DFT results

Calculations on the rhombohedral Ni2Co3(10-11) surface in R-3m, #166 (d_slab = 4.2 Å) with PBEsol yield a density of states within about 0.2 eV of the Fermi level of 1.242 states/eV per atom, a spin polarisation near the Fermi level of -74.14 % and a largest spin moment on one atom of 1.865 μB. With PBEsol, we obtain for the cubic AlCuRhHf(1 1 0) surface in F-43m, #216 (d_slab = 6.6 Å) a density of states within about 0.2 eV of the Fermi level of 0.568 states/eV per atom.